According to PET-OMat-S (machine-learned potential), the (10-10) surface of wurtzite BP (P63mc) (11.0 Å film) has a surface energy σ of 1.56 J m-2.